At the r²SCAN ΔSCF on r²SCAN+rVV10 geometries level, a surface Co atom (bonded to 9 Co, and to C of the adsorbate; 0.1 Å above the adsorbate-free surface's top heavy atom; one of 3 alike) beside intact adsorbed benzene on pristine Co(0001) (coverage 1.19 per nm²) (remark: its lab check passed, but had no case like this; about the mean of a spin-split line) shows a ΔE<sub>B</sub>(Co 2p3/2) relative to the substrate line of -0.03 eV, an initial-state contribution to the Co 2p3/2 core-level shift relative to the substrate peak of -0.09 eV and a relaxation contribution to the Co 2p3/2 chemical shift with respect to the substrate peak of 0.06 eV.